At the r2SCAN meta-GGA level, GaLa2Zn in P4/mmm, tetragonal shows a N(E) within ~0.2 eV of E_F of 0.927 states/eV per atom, an average v_F of 2.920 10⁵ m/s, a free-carrier plasma energy averaged over all directions of 3.394 eV, an in-plane Drude plasma frequency of 3.117 eV, a c-axis Drude plasma frequency of 3.889 eV and a (ρλ)_avg over directions of 20.56 10⁻¹⁶ Ω m².
According to WC, Hg2NiRh in P4/mmm, tetragonal (using the RhNiZn2 cell parameters) has a N(E) within ~0.2 eV of E_F of 0.271 states/eV per atom, an average v_F of 6.653 10⁵ m/s and a maximum local spin moment of 0.000 μ_B.